DFT results

Q: What does PBEsol give for TiNbAl3Pt3 (No. 25)?
A: The average DOS within approximately ±0.4 eV of the Fermi level is 0.647 states/eV per atom, the Hill-averaged shear modulus G_H is 80.37 GPa, the polycrystalline Young's modulus (Hill) is 209.2 GPa, the highest Gamma-point phonon wavenumber of the calculated cell is 340.5 1/cm, the enthalpy of mixing ΔH_mix from the Pmmn end members Nb2Al3Pt3 and Ti2Al3Pt3 is 0.265 meV atom⁻¹ and the Poisson's ratio (Hill) is 0.302.

Q: What does r²SCAN+D3(BJ) give for a substitutional Bi impurity at the Pt site (Bi(Pt)) (site 2 of 2) in VPt3Te8 (No. 164) (1 in 9)?
A: The average DOS within approximately ±0.4 eV of the Fermi level is 0.464 states/eV per atom, the spin polarization near E_F is 38.78 %, the net μ_spin per cell is 5.264 μB and the largest single-site spin moment (m_max) is 2.138 μB.

Q: What does r²SCAN+SOC give for a substitutional Tl impurity at the Ga site (TlGa) in TaZn2Ga4 (No. 139) (1 in 16)?
A: The average DOS within approximately ±0.4 eV of the Fermi level is 0.344 states/eV per atom.

Q: What does r2SCAN give for the neutral H interstitial (H(i)) in La3FeGa3Ge2 (No. 157) (27-atom cell)?
A: The average DOS within approximately ±0.4 eV of the Fermi level is 0.407 states/eV per atom, the spin polarization near E_F is 0.53 % and the largest single-site spin moment (m_max) is 2.293 μB.

Q: What does optB88-vdW give for neutral Pd on the Zr site (PdZr) (next to 5 Ge, 6 Pd and 4 Zr) in ZrPdGe (No. 11) (36-atom cell)?
A: The average DOS within approximately ±0.4 eV of the Fermi level is 0.406 states/eV per atom.

Task: estimate the r2SCAN result for neutral Mo on the Zr site (MoZr) in ZrNbMo (No. 74) (36-atom cell).
Answer: average DOS within approximately ±0.4 eV of the Fermi level 0.940 states/eV per atom

Q: What does HSE06 give for Be substituting for Co in Co2B (I4/mcm) (1 in 16) (remark: doubtful: the cell isn't fully relaxed)?
A: The average DOS within approximately ±0.4 eV of the Fermi level is 0.199 states/eV per atom, the spin polarization near E_F is 20.60 %, the net μ_spin per cell is 22.91 μB and the largest single-site spin moment (m_max) is 2.009 μB.

Task: estimate the LDA result for Sc5Te2 (No. 63).
Answer: average DOS within approximately ±0.4 eV of the Fermi level 1.071 states/eV per atom

Q: What does r2SCAN give for a neutral S vacancy (next to 1 Cu, 2 Mg and 1 Sn) in MgCuSnS4 (Imma) (28-atom cell)?
A: The average DOS within approximately ±0.4 eV of the Fermi level is 0.536 states/eV per atom.

Task: estimate the HSE06 result for a substitutional Si impurity at the Ga site (SiGa) in CoGaSn (No. 216) (1 in 8).
Answer: average DOS within approximately ±0.4 eV of the Fermi level 0.469 states/eV per atom

Task: estimate the PBEsol result for AgNiPtO4 (No. 74).
Answer: average DOS within approximately ±0.4 eV of the Fermi level 0.236 states/eV per atom, spin polarization near E_F 61.68 % and largest single-site spin moment (m_max) 0.757 μB

Q: What does HSEsol give for a neutral Ge vacancy (VGe) (site 2 of 5) in Ge5Si2C (No. 8) (32-atom cell)?
A: The average DOS within approximately ±0.4 eV of the Fermi level is 0.128 states/eV per atom.

Q: What does mBEEF give for a substitutional Hf impurity at the Ca site (HfCa) in tetragonal CaSi2 (1 in 10)?
A: The average DOS within approximately ±0.4 eV of the Fermi level is 0.256 states/eV per atom.

Task: estimate the LDA result for a substitutional Hf impurity at the Ca site (HfCa) in BaCaZnIn (No. 216) (1 in 8) (remark: doubtful).
Answer: average DOS within approximately ±0.4 eV of the Fermi level 0.738 states/eV per atom

Q: What does vdW-DF-cx give for CaY2HfP4 (No. 10)?
A: The average DOS within approximately ±0.4 eV of the Fermi level is 0.172 states/eV per atom.

Q: What does HSE06 give for Ca3Mg7Zn4 (No. 12)?
A: The average DOS within approximately ±0.4 eV of the Fermi level is 0.463 states/eV per atom.

Task: estimate the r2SCAN result for a substitutional Si impurity at the Sn site (SiSn) in IrSn (No. 164) (1 in 18).
Answer: average DOS within approximately ±0.4 eV of the Fermi level 0.358 states/eV per atom

Task: estimate the HSE03 result for Ta5W5Mo2 (No. 12).
Answer: average DOS within approximately ±0.4 eV of the Fermi level 0.522 states/eV per atom

Task: estimate the r2SCAN result for Fe3Co2PtNi6 (No. 156).
Answer: average DOS within approximately ±0.4 eV of the Fermi level 0.972 states/eV per atom, spin polarization near E_F -71.21 % and largest single-site spin moment (m_max) 3.005 μB

Q: What does rev-vdW-DF2 give for neutral Hf on the Cu site (HfCu) in ordered Hf0.5Ti0.5NiCuGa (No. 115) (32-atom cell)?
A: The average DOS within approximately ±0.4 eV of the Fermi level is 0.449 states/eV per atom.

Task: estimate the BEEF-vdW result for Bi substituting for Sb in Y2Sc2CSb2 (I4/mmm) (1 in 10).
Answer: average DOS within approximately ±0.4 eV of the Fermi level 0.724 states/eV per atom

Q: What does PBEsol give for a substitutional vanadium impurity at the Ti site in Ti2NbZn3 (No. 123) (1 in 8)?
A: The average DOS within approximately ±0.4 eV of the Fermi level is 0.842 states/eV per atom, the spin polarization near E_F is -1.69 %, the net μ_spin per cell is 0.839 μB and the largest single-site spin moment (m_max) is 0.195 μB.

Q: What does HSE06 give for a neutral Ti-on-Ni antisite (8-fold site) in TiNi2Te3 (P21/m) (24-atom cell)?
A: The average DOS within approximately ±0.4 eV of the Fermi level is 0.345 states/eV per atom.

Task: estimate the HSE06 result for a neutral Ti vacancy (VTi) in ScTiPd2 (No. 123) (32-atom cell).
Answer: average DOS within approximately ±0.4 eV of the Fermi level 0.671 states/eV per atom

Q: What does PBEsol give for NbMoPt14 (No. 123)?
A: The average DOS within approximately ±0.4 eV of the Fermi level is 0.910 states/eV per atom.

Q: What does MGGAC give for Pb substituting for Ge in V5BGe3 (P63/mcm) (16.7% Pb)?
A: The average DOS within approximately ±0.4 eV of the Fermi level is 0.717 states/eV per atom.

Task: estimate the r2SCAN result for a substitutional Nb impurity at the Mo site (NbMo) in MoCu (No. 123) (1 in 16).
Answer: average DOS within approximately ±0.4 eV of the Fermi level 0.675 states/eV per atom

Task: estimate the r2SCAN result for Cs2Mo3As3 (No. 187).
Answer: average DOS within approximately ±0.4 eV of the Fermi level 0.519 states/eV per atom

Task: estimate the r2SCAN result for Ag5Ge2O6 (No. 162).
Answer: average DOS within approximately ±0.4 eV of the Fermi level 0.133 states/eV per atom

Task: estimate the HSE12s result for a neutral Sb vacancy in Sc4SbS2 (P21/m) (28-atom cell).
Answer: average DOS within approximately ±0.4 eV of the Fermi level 0.492 states/eV per atom

Q: What does vdW-DF-cx give for Ir3Si (I4/mcm)?
A: The average DOS within approximately ±0.4 eV of the Fermi level is 0.607 states/eV per atom.

Task: estimate the LDA result for P substituting for Ge (next to 4 Ge) in SnGe3 (R3m) (4.76% P).
Answer: average DOS within approximately ±0.4 eV of the Fermi level 0.158 states/eV per atom